DFT results

1. Na2MnO2 [P-3m1]: PBEsol (remark: doubtful: the cell is unstable against strain in DFT) elastic constant C11 -233.7 GPa, elastic constant C12 398.4 GPa, elastic constant C13 8.91 GPa, elastic constant C33 70.65 GPa, elastic constant C44 3.11 GPa
2. BaIrH6 [R-3m]: SevenNet-0 (machine-learned potential) elastic constant C11 42.27 GPa, elastic constant C12 26.68 GPa, elastic constant C13 22.08 GPa, elastic constant C33 66.98 GPa, elastic constant C44 -4.63 GPa
3. MgSrNF [R3m, No. 160]: PBEsol (remark: doubtful: the cell is unstable against strain in DFT) elastic constant C11 126.9 GPa, elastic constant C12 24.70 GPa, elastic constant C13 -11.47 GPa, elastic constant C33 21.18 GPa, elastic constant C44 -19.03 GPa
4. Cu$_{2}$GaPSe$_{4}$ [I$\bar{4}$2m, No. 121]: PET-OMat-S (machine-learned potential) (remark: doubtful: the cell is unstable against strain in DFT) elastic constant C11 79.77 GPa, elastic constant C12 55.46 GPa, elastic constant C13 50.52 GPa, elastic constant C33 55.76 GPa, elastic constant C44 -65.35 GPa
5. Ti2Nb2Ru [I4/mmm]: PET-OMat-S (machine-learned potential) elastic constant C11 226.1 GPa, elastic constant C12 126.7 GPa, elastic constant C13 133.2 GPa, elastic constant C33 231.2 GPa, elastic constant C44 -10.26 GPa
6. Y$_{2}$In$_{2}$BN$_{5}$ [R$\bar{3}$m, No. 166]: PBEsol (remark: doubtful: the cell is unstable against strain in DFT) elastic constant C11 176.2 GPa, elastic constant C12 270.9 GPa, elastic constant C13 115.9 GPa, elastic constant C33 298.4 GPa, elastic constant C44 73.86 GPa
7. RbBrCl$_{2}$ [P6$_{3}$/mmc, No. 194]: PBEsol+D4 elastic constant C11 11.52 GPa, elastic constant C12 8.59 GPa, elastic constant C13 9.58 GPa, elastic constant C33 17.74 GPa, elastic constant C44 -0.62 GPa
8. Co$_{2}$ZnSi$_{2}$ [P4/mbm, No. 127]: MACE-MPA-0 (machine-learned potential) (remark: doubtful: the cell is unstable against strain in DFT) elastic constant C11 -148.6 GPa, elastic constant C12 570.6 GPa, elastic constant C13 111.4 GPa, elastic constant C33 415.1 GPa, elastic constant C44 62.90 GPa
9. CsSrP [R$\bar{3}$m, No. 166]: PET-OMat-S (machine-learned potential) elastic constant C11 27.63 GPa, elastic constant C12 12.02 GPa, elastic constant C13 15.79 GPa, elastic constant C33 35.98 GPa, elastic constant C44 8.48 GPa
10. NiSnP [F$\bar{4}$3m, No. 216]: PBEsol (remark: doubtful: the cell is unstable against strain in DFT) elastic constant C11 161.1 GPa, elastic constant C12 93.60 GPa, elastic constant C44 -18.88 GPa
11. CsLiGa$_{2}$S$_{4}$ [I$\bar{4}$, No. 82]: PBEsol (remark: doubtful: the cell is unstable against strain in DFT) elastic constant C11 56.18 GPa, elastic constant C12 25.60 GPa, elastic constant C13 25.49 GPa, elastic constant C33 35.33 GPa, elastic constant C44 -116.7 GPa
12. NiRhAl2 [P4/mmm]: PET-OMat-S (machine-learned potential) elastic constant C11 290.0 GPa, elastic constant C12 69.87 GPa, elastic constant C13 146.8 GPa, elastic constant C33 234.2 GPa, elastic constant C44 111.2 GPa
13. Ba$_{2}$Ir$_{2}$Zn [R$\bar{3}$m, No. 166]: SevenNet-0 (machine-learned potential) (remark: doubtful: it relaxed to a cell whose proportions differ from the given one's by over 8%) elastic constant C11 72.98 GPa, elastic constant C12 38.06 GPa, elastic constant C13 0.21 GPa, elastic constant C33 0.19 GPa, elastic constant C44 -0.01 GPa
14. KBa$_{2}$ReO$_{6}$ [Fm$\bar{3}$m, No. 225]: MACE-MPA-0+D3(BJ) (machine-learned potential) (remark: doubtful: the cell is unstable against strain in DFT) elastic constant C11 176.1 GPa, elastic constant C12 33.61 GPa, elastic constant C44 -0.26 GPa
15. Pb$_{3}$ZnSe$_{2}$Te$_{2}$ [R3m, No. 160]: PBEsol (remark: doubtful: the cell is unstable against strain in DFT) elastic constant C11 -419.5 GPa, elastic constant C12 517.2 GPa, elastic constant C13 27.94 GPa, elastic constant C33 52.79 GPa, elastic constant C44 -486.0 GPa
16. ZrSn2CuN [P4/mmm]: PET-OMAD-S (machine-learned potential) elastic constant C11 110.8 GPa, elastic constant C12 56.33 GPa, elastic constant C13 56.37 GPa, elastic constant C33 310.4 GPa, elastic constant C44 -21.15 GPa
17. PtZnIn$_{2}$ [P6$_{3}$/mmc, No. 194]: PBEsol (remark: doubtful: the cell is unstable against strain in DFT) elastic constant C11 128.7 GPa, elastic constant C12 128.4 GPa, elastic constant C13 64.62 GPa, elastic constant C33 116.8 GPa, elastic constant C44 -25.22 GPa
18. MgMn4Sn [F-43m]: MACE-MPA-0 (machine-learned potential) elastic constant C11 90.47 GPa, elastic constant C12 32.27 GPa, elastic constant C44 -14.53 GPa
19. Ba2PtSi [R3m]: PET-OMAD-S (machine-learned potential) elastic constant C11 59.47 GPa, elastic constant C12 18.25 GPa, elastic constant C13 0.06 GPa, elastic constant C33 0.01 GPa, elastic constant C44 -0.01 GPa
20. NaAs$_{3}$ [R$\bar{3}$m, No. 166]: PBEsol (remark: doubtful: the cell is unstable against strain in DFT) elastic constant C11 2.98 GPa, elastic constant C12 29.75 GPa, elastic constant C13 10.81 GPa, elastic constant C33 22.08 GPa, elastic constant C44 1.33 GPa
21. Pt$_{5}$Ga [P$\bar{6}$2m, No. 189]: PET-OMat-S (machine-learned potential) elastic constant C11 240.3 GPa, elastic constant C12 248.2 GPa, elastic constant C13 174.4 GPa, elastic constant C33 277.4 GPa, elastic constant C44 8.12 GPa
22. CaCd$_{2}$ZnS$_{4}$ [R3m, No. 160]: PBEsol (remark: doubtful: the cell is unstable against strain in DFT) elastic constant C11 76.32 GPa, elastic constant C12 47.29 GPa, elastic constant C13 40.69 GPa, elastic constant C33 99.38 GPa, elastic constant C44 -6.69 GPa
23. copper aluminum oxide (CuAlO$_{2}$) [I$\bar{4}$2d, No. 122]: MACE-MPA-0 (machine-learned potential) elastic constant C11 135.8 GPa, elastic constant C12 147.4 GPa, elastic constant C13 115.7 GPa, elastic constant C33 177.8 GPa, elastic constant C44 50.86 GPa, highest zone-centre vibration of the computed cell 749.3 cm⁻¹
24. LaTiSi [P4/nmm, No. 129]: PET-OMAD-S (machine-learned potential) elastic constant C11 -16.47 GPa, elastic constant C12 117.6 GPa, elastic constant C13 -1.13 GPa, elastic constant C33 34.01 GPa, elastic constant C44 -13.13 GPa
25. SrBiSbSnO$_{6}$ [R3, No. 146]: PBEsol (remark: doubtful: the cell is unstable against strain in DFT) elastic constant C11 70.98 GPa, elastic constant C12 113.6 GPa, elastic constant C13 17.56 GPa, elastic constant C33 63.96 GPa, elastic constant C44 10.30 GPa
26. MgPd$_{3}$Pt$_{2}$ [P$\bar{3}$m1, No. 164]: EAM (force field) elastic constant C11 228.2 GPa, elastic constant C12 131.3 GPa, elastic constant C13 104.5 GPa, elastic constant C33 231.8 GPa, elastic constant C44 21.29 GPa
27. zinc germanium nitride (ZnGeN$_{2}$) [P6$_{3}$/mmc, No. 194]: LDA (remark: doubtful: the cell is unstable against strain in DFT) elastic constant C11 116.0 GPa, elastic constant C12 55.89 GPa, elastic constant C13 85.54 GPa, elastic constant C33 387.7 GPa, elastic constant C44 -19.34 GPa
28. CdZn3SiO6 [R3m]: SevenNet-0+D3(BJ) (machine-learned potential) (remark: doubtful: the cell is unstable against strain in DFT) elastic constant C11 -3.07 GPa, elastic constant C12 315.6 GPa, elastic constant C13 129.9 GPa, elastic constant C33 321.8 GPa, elastic constant C44 21.80 GPa
29. ZrPdNiGa [F-43m]: SevenNet-0 (machine-learned potential) elastic constant C11 131.9 GPa, elastic constant C12 150.5 GPa, elastic constant C44 -23.55 GPa
30. VMnGa$_{2}$ [F$\bar{4}$3m, No. 216]: SG4 (remark: doubtful: the cell is unstable against strain in DFT) elastic constant C11 140.7 GPa, elastic constant C12 202.5 GPa, elastic constant C44 1.04 GPa
31. TiMoNiAu [P4mm, No. 99]: PBEsol (remark: doubtful: the cell is unstable against strain in DFT) elastic constant C11 205.0 GPa, elastic constant C12 250.2 GPa, elastic constant C13 151.1 GPa, elastic constant C33 307.6 GPa, elastic constant C44 78.08 GPa
32. NbNi$_{3}$ [Pm$\bar{3}$n, No. 223]: PET-OMAD-S (machine-learned potential) (remark: doubtful: the cell is unstable against strain in DFT) elastic constant C11 392.6 GPa, elastic constant C12 116.3 GPa, elastic constant C44 -5.33 GPa